* C14H14N4O6 (P-1), at 1.5 GPa: DFT (LDA) (remark: doubtful) electron effective mass 3.44 m_e